First-principles data

With WC, we obtain for Mn2Co3Si [P-3m1] (remark: doubtful: it includes the strain energy of another functional's geometry) an enthalpy of formation of -0.33 eV per atom.
Calculations on Zn2CrAl3O8 [R-3m] with r²SCAN yield an enthalpy of formation of -2.78 eV per atom.
With N12, we obtain for ScTaPt4Ga2 [P-6m2] (remark: doubtful: it includes the strain energy of another functional's geometry) an enthalpy of formation of -0.79 eV per atom.
With r²SCAN, we obtain for NaCrTe2 [R-3m] an enthalpy of formation of -0.55 eV per atom.
With GGA-PBEsol, we obtain for LaCu5 [F-43m] an enthalpy of formation of -0.09 eV per atom. When LaCu5 (P6/mmm) is measured, the formation enthalpy is -75.7 kJ/mol (298 K).
With SevenNet-l3i5 (machine-learned potential), we obtain for AgYIn2I6 [R3] an enthalpy of formation of -0.91 eV per atom.
Calculations on BaCuPTe4 [I-4] with GGA-PBEsol yield an enthalpy of formation of -0.38 eV per atom.
With GGA-PBEsol, we obtain for ZrMoCN [R3m] an enthalpy of formation of -0.85 eV per atom.
With GGA-PBEsol, we obtain for InAl5NAs5 [Pmm2] an enthalpy of formation of -0.35 eV per atom.
Calculations on Hf4NiPd7Al4 [P-43m] with MACE-MPA-0 (machine-learned potential) yield an enthalpy of formation of -0.80 eV per atom.
With PET-MAD-S 1.6 (machine-learned potential), we obtain for ordered InAs0.4Sb0.6 [R3m] an enthalpy of formation of -0.27 eV per atom.
Calculations on NiAu2 [Cmmm] (ordered variant in Amm2) with SCAN yield an enthalpy of formation of 0.09 eV per atom.
Calculations on Eu2Pt6Si [C2/m] with r²SCAN yield an enthalpy of formation of -0.94 eV per atom.
Calculations on Ba2TlNbO6 [R-3] with rev-vdW-DF2 (remark: doubtful: it includes the strain energy of another functional's geometry) yield an enthalpy of formation of -2.53 eV per atom.
Calculations on Ca2Ir2Al7Cd [P2/m] with GGA-PBEsol yield an enthalpy of formation of -0.49 eV per atom.
Calculations on Sc4SnAsTe2 [P2/m] with r2SCAN+D3(BJ)-ATM+SOC (remark: doubtful: it includes the strain energy of another functional's geometry) yield an enthalpy of formation of -1.29 eV per atom.
Calculations on BaPt2Ge [P63/mmc] with DFT-LDA (remark: doubtful: it includes the strain energy of another functional's geometry) yield an enthalpy of formation of -0.68 eV per atom.
Calculations on BaNi4O7 [P6_3/m] with TM (remark: doubtful: it includes the strain energy of another functional's geometry) yield an enthalpy of formation of -1.23 eV per atom.
Calculations on WO3 [P6/mmm] with r²SCAN yield an enthalpy of formation of -1.94 eV per atom. Experimentally, WO3 (P21/c) has a formation enthalpy of -199 kcal/mol, or -2.16 eV/atom.
With GGA-PBEsol, we obtain for PdCu4 [P42/m] an enthalpy of formation of -0.07 eV per atom.
With HSE, we obtain for B4N2AsSb [P-4m2] (remark: doubtful: it includes the strain energy of another functional's geometry) an enthalpy of formation of 0.41 eV per atom.
Calculations on Nb5VRhNi [Pmm2] with GGA-PBEsol yield an enthalpy of formation of -0.16 eV per atom.
With GGA-PBEsol, we obtain for Cd4Pb3S6Se [R3m] an enthalpy of formation of -0.46 eV per atom.
With r2SCAN+D3(BJ), we obtain for NbW3S7Se [P3m1] an enthalpy of formation of -0.99 eV per atom.